{"compound": "amorphous phase of InGaZnO4 (270 K/ps quench)", "system": "O atom (bonded to 2 In and 1 Zn at 1.87 to 2.15 Å), defect-free quenched configuration #5", "method": "r2SCAN with semicore states", "remark": "such values missed their lab check; a learned potential made the glass", "quadrupole coupling C_Q of ¹⁷O [MHz]": 2.68}